monoclinic SnXe7I8F56(22-1) slab (C2/m, monoclinic); r2SCAN+rVV10 (remark: perhaps lowered by a distortion); specific surface energy 0.18 J/m^2
Pb4MnSn11Te16 (Cm), (20-1) surface; r2SCAN+rVV10; specific surface energy 0.34 J/m^2
trigonal In2Pd2Sc(01-11) slab (P-3m1, trigonal); DFT-r2SCAN; specific surface energy 1.24 J/m^2
hexagonal Ga2Ir3La(21-31) slab (P6/mmm, hexagonal); DFT-r2SCAN; specific surface energy 1.71 J/m^2
cubic Fe2Nb4N(311) slab (Fd-3m, cubic); DFT-r2SCAN; specific surface energy 2.73 J/m^2
hexagonal Au3CaLi2(11-20) slab (P6_3/mmc, hexagonal); DFT-r2SCAN; specific surface energy 0.75 J/m^2
Sm2W3Si4 (P21/c), (100) surface; DFT-r2SCAN; specific surface energy 1.35 J/m^2
NdPdAs (P63/mmc), (10-12) surface; DFT-r2SCAN; specific surface energy 1.04 J/m^2
cubic Sn2Ag3Ge3P6(321) slab (I-43m, cubic); DFT-r2SCAN (remark: perhaps lowered by a distortion); specific surface energy 0.87 J/m^2
orthorhombic RhNb36Si23(102) slab (Pmm2, orthorhombic); DFT-r2SCAN; specific surface energy 2.43 J/m^2
orthorhombic MoNbB(101) slab (Cmcm, orthorhombic); DFT-r2SCAN; specific surface energy 3.07 J/m^2
GeSeS (I212121), (101) surface; r2SCAN+rVV10; specific surface energy 0.58 J/m^2
VFe4Co (P4/mmm), (001) surface; DFT-r2SCAN; specific surface energy 2.92 J/m^2
TiP-type HfAs(20-21) slab; DFT-r2SCAN; specific surface energy 1.30 J/m^2
tetragonal In8Ag4Sr(101) slab (I4/mmm, tetragonal); DFT-r2SCAN; specific surface energy 0.54 J/m^2
orthorhombic NbGe(001) slab (Pnma, orthorhombic); DFT-r2SCAN; specific surface energy 1.07 J/m^2
hexagonal Ta2MgN3(11-20) slab (P6_3/mcm, hexagonal); DFT (LDA); specific surface energy 2.68 J/m^2
cubic Os2Zr4N(311) slab (Fd-3m, cubic); DFT-r2SCAN; specific surface energy 2.37 J/m^2
rhombohedral ScRbO2(10-14) slab (R-3m, rhombohedral); DFT-r2SCAN; specific surface energy 0.46 J/m^2
tetragonal Au4Sc(231) slab (I4/m, tetragonal); DFT-r2SCAN; specific surface energy 1.25 J/m^2
hexagonal Fe4LuB(11-20) slab (P6/mmm, hexagonal); DFT-r2SCAN; specific surface energy 2.37 J/m^2
orthorhombic CuIr2Tb2(101) slab (Immm, orthorhombic); DFT-r2SCAN; specific surface energy 1.52 J/m^2
tetragonal In6Ba11O3(211) slab (I4/mcm, tetragonal); DFT-r2SCAN; specific surface energy 0.57 J/m^2
Y2PS (R-3m), (10-17) surface; DFT-r2SCAN; specific surface energy 1.06 J/m^2
Nb2Mn3Al (P63/mmc), (10-13) surface; DFT-r2SCAN; specific surface energy 2.32 J/m^2
tetragonal PtZr2(211) slab (I4/mcm, tetragonal); DFT-r2SCAN; specific surface energy 1.81 J/m^2
hexagonal NbZrN2(10-10) slab (P6_3/mmc, hexagonal); DFT-r2SCAN; specific surface energy 1.90 J/m^2
monoclinic Ba2SiSe4(011) slab (P2_1/m, monoclinic); r2SCAN+rVV10; specific surface energy 0.40 J/m^2
MgHg2Cd2Se5 (C2), (221) surface; r2SCAN+rVV10; specific surface energy 0.43 J/m^2
hexagonal Zn2Ca(10-10) slab (P6_3/mmc, hexagonal); DFT-r2SCAN; specific surface energy 0.77 J/m^2
triclinic MgBi4O8(1-10) slab (P-1, triclinic); DFT-r2SCAN (remark: perhaps lowered by a distortion); specific surface energy 0.41 J/m^2
hexagonal titanium monosulfide(11-22) slab (P-6m2, hexagonal); DFT-r2SCAN; specific surface energy 1.63 J/m^2